monoclinic (P21/c) ZrO2 with La on 6.25% of the cation sites, compensating vacancies on 1.56% of the O sites and uncompensated vacancies on 3.12% of the O sites (stress-free, one quasi-random Zr30La2O61 cell) was studied in r2SCAN+rVV10, where its mean Born effective charge of La equals 4.04 e, its mean Born effective charge of Zr equals 5.20 e and its mean Born effective charge of O equals -2.69 e.
The reaction Al(py)* + pyridine(g) → Al(py)2* (py = pyridine) at a top Al atom (originally bonded to 5 F) on five-coordinate site of α-AlF3(01-12) (1.92 nm² cell) was studied in rev-vdW-DF2//r2SCAN+rVV10 (remark: not checked against measurements; a state may be metastable), where its reaction energy of the ligand's uptake equals 0.68 eV.
C_i in α-quartz silica [P3_221, trigonal] (charge 0, C1 symmetry, local vibrational mode: the highest of 2, mainly a stretch of O-C) was studied in r2SCAN meta-GGA, where its share of the mode's kinetic energy (on the defect's C) equals 0.56, its share of the mode's kinetic energy (on an O 1.23 Å from the defect's C) equals 0.44 and its angle of the motion from the c axis (for the defect's C) equals 78 degrees.
Within r2SCAN+rVV10, one HF molecule on free-standing nanoporous monolayer h-BN (one six-atom ring removed, 6 rim atoms each terminated by one H) (at the transition state for passing through) (remark: within the noise) is found to have an imaginary wavenumber along the path with the sheet held still of 81 cm-1.
a substitutional nitrogen impurity (N_O) in an amorphous oxide of In and Ga in the atomic ratio 1:1 (mean over 7 sites with 1 In + 2 Ga around the replaced O) was studied in HSE06 hybrid DFT (remark: a learned potential made the glass; not checked against measurements, and a related check on crystals missed; a single hole may be bound too weakly), where its transition level below conduction band (+1/0) equals 0.56 eV, its transition level below conduction band (0/-1) equals 0.82 eV, its transition level above valence band (+1/0) equals 2.13 eV and its transition level above valence band (0/-1) equals 1.87 eV.
An ordered monolayer of the thiol C8H18S (R-SH → RS* + H*, R = octyl, H* on a surface anion) on bare rutile TiO2(110) (2.61 molecules per nm², 1 per cell) was studied in rev-vdW-DF2 (remark: this kind of calculation missed its lab check; sensitive to the slab's thickness), where its monolayer thickness (from the uncoated surface's top atom to the molecules', not counting H) equals 5.5 Å.
Within r2SCAN meta-GGA, an O atom (bonded to 1 In and 3 Zn; 3.32 Å from the defect) at an O vacancy holding one H (charge +1; as H on metal; the missing O was bonded to 4 In; nearest metals In at 1.9 Å, In at 2.2 Å, In at 2.5 Å, Zn at 2.9 Å and In at 2.9 Å) in amorphous In-Zn-O with In:Zn = 1:2 (remark: such values missed their lab check; a learned potential made the glass) is found to have a quadrupole coupling C_Q of ¹⁷O of 3.80 MHz and a field-gradient asymmetry η of 0.50.
Within rev-vdW-DF2//r2SCAN+rVV10, the etch step (*N)2(*NH)HfF + HF(g) + H2O(g) → (*N)2HfF2···*NH2 + H2O(g) (HF adding across the Hf-N back bond (to *NH), with H2O as the proton's relay; Hf in place of the reacting Si atom; the site also has a dative bond to *NH) on NH2/NH-terminated β-Si3N4(0001) (6.0 NH2/nm², 6.0 NH/nm²) (1.50 nm² cell) (remark: not checked against measurements) is found to have a co-adsorption energy of both molecules before reaction (negative if bound) of -1.18 eV, a reaction energy (from the separated reactants to the separated products) of -1.53 eV, a reaction energy (from the separated reactants to the adsorbed products, before desorption) of -1.87 eV and a desorption energy of the gaseous product of 0.34 eV.
F_O in cubic scandium oxide (in its lowest form at each charge) was studied in r2SCAN meta-GGA (remark: one charge would lose its carrier to a band; not checked against measurements), where its transition level above valence band (0/-1) equals 4.54 eV, its pressure coefficient of the transition level's height above the valence band (0/-1) equals 20 meV/GPa and its pressure coefficient of the transition level's depth below the conduction band (0/-1) equals -12 meV/GPa.
the lithium–technetium neutral-atom pair in isolation (lowest electronic state found, the interaction energy over the bare nuclei's repulsion) was studied in scalar-relativistic r2SCAN (remark: not checked against measurements), where its screening function (0.1 Å apart) equals 0.474, its screening function (0.125 Å apart) equals 0.409, its screening function (0.15 Å apart) equals 0.355, its screening function (0.2 Å apart) equals 0.276, its screening function (0.25 Å apart) equals 0.224 and its screening function (0.3 Å apart) equals 0.185.
Within HSE06 hybrid DFT, a Ge dangling bond (backed by two Ge and one O) with added F near the interface of HfO2 on Ge(001) (0.3 Å into the Ge from interface 2, the lower (001) face of Ge against HfO2) (remark: one site in one model; the site was built around H, so may be tight; a lower structure may be missing; not checked against measurements) is found to have a binding energy (positive if bound) relative to a free F atom (charge 0 before and after) of 4.34 eV, a binding energy (positive if bound) relative to a free F atom (Fermi level at the VBM of Ge) of 4.34 eV, a binding energy (positive if bound) relative to a free F atom (Fermi level at mid-gap of Ge) of 4.04 eV and a binding energy (positive if bound) relative to a free F atom (Fermi level at the CBM of Ge) of 3.70 eV.
Within r2SCAN+rVV10//rev-vdW-DF2, CH3NH2(ads) → CH2NH2(ads) + H(ads) on CoSi2(110) with mixed Co/Si termination (remark: the same calculation in rev-vdW-DF2 missed its lab check) is found to have an activation barrier from the adsorbed reactant of 1.08 eV and an energy of the transition state relative to the gas-phase reactant of -0.25 eV.